Simulation summary

According to DFT-r2SCAN, a Si dangling bond (backed by two Si and one Ge, a model of the Pb1 centre) near the interface of SiO2 on Si0.5Ge0.5(001) strained to the silicon lattice (1.0 Å into the Si0.5Ge0.5 from interface 1, total charge +1, reaction: Si-H + H in a bond of the channel → bare Si + H2) (remark: one path at one site in one model; the reactants have a lower arrangement; the same calculation in HSE06 missed its lab check) has an EIS relative to isolated DB⁰ + H2(g) + h⁺ at the Si0.5Ge0.5 VBM of 0.59 eV.